Computed values

r²SCAN ΔSCF run on amorphous InGaZnO4 of low density (4.75 g/cm³), In atom (neighbours O at 2.08, 2.10, 2.11, 2.12 and 2.27 Å; nearest metal Zn at 3.00 Å), defect-free, quenched sample 8 (remark: not checked against measurements; a learned potential made the glass) finished: core-electron binding energy shift ΔCEBE of In 3d from the In mean in the defect-free film = -0.13 eV